Compound, Symmetry, System, Method, Remark, Result, measured
RhSrBaO3, "C2/m, monoclinic", -, DFT (r2SCAN), -, cell parameter a 13.72 Å; b-axis length 3.861 Å; lattice constant c 7.582 Å; D_calc 6.464 g/cm³; mean nearest-neighbour distance 2.195 Å; β (conventional cell) 105.9 degrees, -
LaY5Bi6, C2/m, -, DFT (r2SCAN), -, formation enthalpy -1.17 eV/atom, -
Al2Pt7CaSr2, "R-3m, rhombohedral", -, r²SCAN+SOC, doubtful: it includes the strain energy of another functional's geometry, formation enthalpy -1.01 eV/atom, -
orthorhombic GeSe, -, "Co incorporated on the Ge sublattice, substitution level 1/16", PBEsol+DMFT, -, long-time d-shell moment in the paramagnet (maximum over sites) 2.844 μ_B; highest instantaneous on-site magnetic moment of the d electrons 2.885 μ_B, -
VZr2Hf3N6, "P4mm, tetragonal", "neutral vanadium vacancy, 48-site supercell", DFT (r2SCAN), not the ground state, density of states within about 0.4 eV of the Fermi energy 0.257 states/eV per atom; spin polarization around the Fermi energy 3.86 %; net magnetic moment of the simulation cell (spin only) 5.564 μ_B; maximum local spin moment 1.837 μ_B, -
MgHg4STe4, I-4m2, "(100) surface, 6.8 Å film", hybrid DFT (HSE06), -, mean nearest-neighbour distance 2.706 Å; z_max − z_min of the slab's atomic positions 5.073 Å; shortest nearest-neighbor distance 2.521 Å, -
Rh4Mo, "I4/m, tetragonal", -, rev-vdW-DF2, doubtful: it includes the strain energy of another functional's geometry, formation enthalpy -0.14 eV/atom, -
RbK5As2, P3m1, "neutral K vacancy (next to 3 As, 3 K and 3 Rb), 24-atom cell", DFT (r2SCAN), -, net magnetic moment of the simulation cell (spin only) 1 μ_B; maximum local spin moment 0.234 μ_B, -
SnO2, Fd-3m, -, DFT (LDA), -, calculated energy band gap 1.87 eV, SnO2 (tetragonal): band gap 3.6 eV (bulk value)
Ir4TiLa2Ge3, "C222, orthorhombic", "Mn incorporated on the Ir sublattice (site 1 of 3), substitution level 1/12", hybrid DFT (HSE06), doubtful: it includes the strain energy of another functional's geometry, substitutional energy 1.43 eV, -
Ga6AsP5, "R3, rhombohedral", -, PET-MAD-S 1.6+D3(BJ) (machine-learned potential), -, formation enthalpy -0.49 eV/atom, -
MnV2Ti(010) surface, "Immm, orthorhombic", 12.4-Å-thick slab, DFT (r2SCAN), -, E_vac − EF 4.65 eV, -
PdMnNb2, "P4/mmm, tetragonal", "Cu incorporated on the Pd sublattice, substitution level 1/8", PET-OMat-S (machine-learned potential), -, substitutional energy 1.01 eV, -
PtCuSb(110) surface, "Cmce, orthorhombic", 9.8-Å-thick slab, hybrid DFT (HSE06), -, density of states within about 0.2 eV of the Fermi energy 0.335 states/eV per atom, -
RuTiK2O6, "Fm-3m, cubic", "neutral K vacancy, 40-site supercell", DFT-PBEsol, -, density of states within about 0.4 eV of the Fermi energy 0.407 states/eV per atom, -
Hf2S3, "R-3, rhombohedral", "neutral interstitial H, 30-site supercell", DFT-PBEsol, doubtful: it relaxed to a cell whose proportions differ from the given one's by over 8%, density of states within about 0.4 eV of the Fermi energy 0.351 states/eV per atom, -